First-principles data

With r²SCAN+U, we obtain for the cesium nickel fluoride Cs2Ni3F8 (C2/m, monoclinic) (remark: not an altermagnet) a current spin polarization along the optimal direction of 0.00 %, a largest altermagnetic band splitting of 0.00 eV and an avg. altermagnetic splitting ΔE_avg of 0.000 eV.
With r2SCAN meta-GGA, we obtain for intermetallic Fe3Ir4Ga (Im-3m, cubic) (remark: not an altermagnet) a current spin polarization along the optimal direction of 0.00 %, a largest altermagnetic band splitting of 0.00 eV and an avg. altermagnetic splitting ΔE_avg of 0.000 eV.